Computed values

α-cristobalite SiO2(101) with 4.9 single silanols per nm², Zr atom (in C6H18N3O3Zr; bonded to 3 N, and to 2 O of the surface) of the adsorbed product of the step O-Zr(NMe2)3* + O3 → O-Zr(NMe2)2(NMeCH2-OOOH)* (earlier: Zr(NMe2)4 binds at O-H and loses NMe2 as HNMe2), coverage 0.61 per nm² by PBEsol ΔSCF on r2SCAN+rVV10 geometries (remark: its lab check passed, but had no case like this; its calibration, in a metal, may not carry over; the product may have lower forms; less sure for a transition metal in a compound) -> BE(Zr 3d5/2) relative to E_vac of the surface prior to adsorption (single-line experimental calibration) 186.12 eV
bare monoclinic ZrO2(-111), surface Zr atom (bonded to 6 O, and to O of the adsorbate; 1.4 Å below the adsorbate-free surface's top heavy atom; one of 2 alike) beside reacted CF3COOH (split into C2F3O2 (on Zr) and H (on O)), coverage 0.75 per nm² by PBEsol ΔSCF on r2SCAN+rVV10 geometries (remark: its lab check passed, but had no case like this; its calibration, in a metal, may not carry over; other products may be lower; less sure for a transition metal in a compound) -> BE(Zr 3d5/2) relative to E_vac of the surface prior to adsorption (single-line experimental calibration) 186.43 eV
bare cubic TaN(100), distorted, Zr atom (bonded to 4 Cl, and to N and 2 Ta of the surface) of intact adsorbed ZrCl4, coverage 0.65 per nm² by PBEsol ΔSCF on r2SCAN+rVV10 geometries (remark: its lab check passed, but had no case like this; the thin slab distorts; the surface is metastable, as it has a lower form; the slab is probably too thin, so it may be 0.4 eV off; its calibration, in a metal, may not carry over; less sure for a transition metal in a compound) -> binding energy of the Zr 3d5/2 photoemission line (zero at the Fermi level, calibrated using one measured line) 179.87 eV
F/Si(100)-(2×1) (1 ML, one F per dimer atom), Zr atom (bonded to 3 N and 5 C, and to F of the surface) of intact adsorbed ZrCp(NMe2)3, coverage 0.85 per nm² by r2SCAN ΔSCF on r2SCAN+rVV10 geometries (remark: its lab check passed, but had no case like this; its calibration, in a metal, may not carry over; at best metastable, as a reacted form is lower; less sure for a transition metal in a compound) -> BE(Zr 3d5/2) relative to E_vac of the surface prior to adsorption (single-line experimental calibration) 186.79 eV